Within SevenNet-0 (machine-learned potential), Ba2HgAuAs2 (P-6m2, hexagonal) is found to have a min. optical phonon freq. at Γ (imag. as negative) of -35.38 cm^-1.
Within DFT-PBEsol, Cs3At2IBr3Cl3 (Cm, monoclinic) (on the lattice of Fr3At2IBr3Cl3) is found to have a min. optical phonon freq. at Γ (imag. as negative) of 25.06 cm^-1, a mean high-frequency relative permittivity of 3.691 and a direction-averaged n(0) of 1.921.
K4SeTe (R-3m) was studied in DFT-r2SCAN, where its min. optical phonon freq. at Γ (imag. as negative) equals 44.79 cm^-1, its direction-averaged lattice contribution to the thermal conductivity at 300 K equals 1.690 W/(m·K), its κ_L perpendicular to c at 300 K equals 1.727 W/(m·K), its phonon thermal conductivity along the c-axis at 300 K equals 1.615 W/(m·K) and its directionally averaged lattice thermal conductivity at 300 K without isotope scattering equals 1.702 W/(m·K).
ZrSn2S4Se2 (P3m1, trigonal) (at 4 GPa) was studied in PET-OMat-S+D3(BJ) (machine-learned potential), where its min. optical phonon freq. at Γ (imag. as negative) equals 36.52 cm^-1.
Within HSE03, CaAu2AgZn2 (P-3m1, trigonal) is found to have a min. optical phonon freq. at Γ (imag. as negative) of 54.84 cm^-1.
Within DFT-r2SCAN, BaGaAlSe4 (P4/nbm, tetragonal) (+0.75% biaxial strain in the (001) plane) is found to have a min. optical phonon freq. at Γ (imag. as negative) of 35.00 cm^-1.
Within SevenNet-0 (machine-learned potential), RbLi2TeF (P4/mmm, tetragonal) is found to have a min. optical phonon freq. at Γ (imag. as negative) of -170.6 cm^-1.
Au2In2SnSb (R3m, rhombohedral) was studied in DFT-r2SCAN, where its min. optical phonon freq. at Γ (imag. as negative) equals 29.26 cm^-1.
MoCo3 (Pmmn, orthorhombic) was studied in DFT-PBEsol, where its min. optical phonon freq. at Γ (imag. as negative) equals 149.9 cm^-1.
VWMoSi6 (Fmm2) was studied in PET-MAD-S 1.6 (machine-learned potential), where its min. optical phonon freq. at Γ (imag. as negative) equals 153.4 cm^-1.
Within DFT-r2SCAN, ilmenite-type zinc metatitanate (R-3, rhombohedral) (+1.2% biaxial strain in the (0001) plane) is found to have a min. optical phonon freq. at Γ (imag. as negative) of 133.4 cm^-1, a mean high-frequency relative permittivity of 5.345, a direction-averaged n(0) of 2.312 and a birefringence n_∥ − n_⊥ relative to the optic axis of -0.250.
Within DFT-r2SCAN, MgZnP (C2/m, monoclinic) is found to have a min. optical phonon freq. at Γ (imag. as negative) of 88.90 cm^-1.
Cu3SbSe4 (I-42m) was studied in PET-OMAD-S (machine-learned potential), where its min. optical phonon freq. at Γ (imag. as negative) equals 56.23 cm^-1.
scandium niobate (ScNbO4) (C2/m, monoclinic) was studied in DFT-PBEsol, where its min. optical phonon freq. at Γ (imag. as negative) equals 82.63 cm^-1, its mean high-frequency relative permittivity equals 4.663, its direction-averaged lattice contribution to the thermal conductivity at 300 K equals 8.672 W/(m·K), its directionally averaged lattice thermal conductivity at 300 K without isotope scattering equals 8.675 W/(m·K) and its direction-averaged n(0) equals 2.159.
Within DFT-r2SCAN, normal spinel magnesium aluminate is found to have a min. optical phonon freq. at Γ (imag. as negative) of 270.2 cm^-1, a direction-averaged lattice contribution to the thermal conductivity at 300 K of 37.68 W/(m·K) and a directionally averaged lattice thermal conductivity at 300 K without isotope scattering of 38.17 W/(m·K). When MgAl2O4 (Fd-3m) is measured, the thermal conductivity is 14.6 W/(m K) (spinel, 300 K).
CdSnZn2Te4 (C2/m, monoclinic) (+3% biaxial strain in the (010) plane) was studied in DFT-r2SCAN, where its min. optical phonon freq. at Γ (imag. as negative) equals -62.90 cm^-1.
Within MACE-MPA-0 (machine-learned potential), HfZrInN (P-3m1, trigonal) is found to have a min. optical phonon freq. at Γ (imag. as negative) of 49.90 cm^-1.
Within DFT-PBEsol, Ba2SbNbO6 (C2/m) is found to have a min. optical phonon freq. at Γ (imag. as negative) of -141.7 cm^-1.
Cu2AuIn (P4/mmm, tetragonal) was studied in MACE-MPA-0 (machine-learned potential), where its min. optical phonon freq. at Γ (imag. as negative) equals 68.24 cm^-1.
In2Al2NP3 (Amm2, orthorhombic) (-4.5% biaxial strain in the (001) plane) was studied in MACE-MPA-0+D3(BJ) (machine-learned potential), where its min. optical phonon freq. at Γ (imag. as negative) equals 43.79 cm^-1.
Within DFT-HSE06, ordered YSi0.75Ge0.25 (Cm, monoclinic) is found to have a min. optical phonon freq. at Γ (imag. as negative) of 112.9 cm^-1.
LiSi2P3 (Imm2, orthorhombic) was studied in DFT-PBEsol, where its min. optical phonon freq. at Γ (imag. as negative) equals 76.82 cm^-1.
pseudobrookite magnesium dititanate was studied in DFT-PBEsol, where its min. optical phonon freq. at Γ (imag. as negative) equals 115.4 cm^-1.
BaNi3Cu2 (P6/mmm, hexagonal) was studied in DFT-PBEsol, where its min. optical phonon freq. at Γ (imag. as negative) equals 62.03 cm^-1, its ab-plane electron-phonon resistivity at 300 K equals 25.09 μΩ-cm, its phonon-induced electrical resistivity in the c direction at 300 K equals 18.60 μΩ-cm, its total EPC strength λ equals 0.130 and its electron mean free path λ (300 K) equals 10.72 nm.
Within DFT-HSE06, ordered Cd0.8Zn0.2S0.2Te0.8 (R3m, rhombohedral) (-1% biaxial strain in the (11-20) plane) is found to have a min. optical phonon freq. at Γ (imag. as negative) of 22.64 cm^-1.
LaNi4Ge (Cmmm) was studied in DFT-HSE06, where its min. optical phonon freq. at Γ (imag. as negative) equals 87.63 cm^-1.
SnZnSe2 (Pmmn, orthorhombic) was studied in rVV10, where its min. optical phonon freq. at Γ (imag. as negative) equals 13.21 cm^-1, its reflectance at 589 nm equals 48.96 %, its refractive index n (λ = 589 nm) equals 3.977, its refractive index n (λ = 193 nm) equals 1.461 and its optical extinction coefficient at a wavelength of 193 nm equals 1.794.
ordered Ge0.1Si0.9 (I-4, tetragonal) was studied in DFT-PBEsol, where its min. optical phonon freq. at Γ (imag. as negative) equals 146.6 cm^-1, its mean high-frequency relative permittivity equals 13.66, its direction-averaged lattice contribution to the thermal conductivity at 300 K equals 44.97 W/(m·K), its κ_L perpendicular to c at 300 K equals 44.84 W/(m·K), its phonon thermal conductivity along the c-axis at 300 K equals 45.23 W/(m·K) and its directionally averaged lattice thermal conductivity at 300 K without isotope scattering equals 48.19 W/(m·K). When Ge0.1Si0.9 (alloy, Fd-3m) is measured, the thermal conductivity is 10 W/(m K) (323 K, approximate value, thin film).
CaInVF6 (P312) was studied in PET-OMat-S (machine-learned potential), where its min. optical phonon freq. at Γ (imag. as negative) equals 58.37 cm^-1.
Within DFT-PBEsol, Mg4O3F2 (C2/m, monoclinic) is found to have a min. optical phonon freq. at Γ (imag. as negative) of 188.1 cm^-1, a mean high-frequency relative permittivity of 2.711, a direction-averaged lattice contribution to the thermal conductivity at 300 K of 11.09 W/(m·K), a directionally averaged lattice thermal conductivity at 300 K without isotope scattering of 11.29 W/(m·K) and a direction-averaged n(0) of 1.647.
Within DFT-PBEsol, BaMgAsBr (P4/nmm) (-1% biaxial strain in the (110) plane) is found to have a min. optical phonon freq. at Γ (imag. as negative) of 48.36 cm^-1.
ordered LiGaS1.5Se0.5 (C2, monoclinic) was studied in PET-OMAD-S (machine-learned potential), where its min. optical phonon freq. at Γ (imag. as negative) equals 90.47 cm^-1.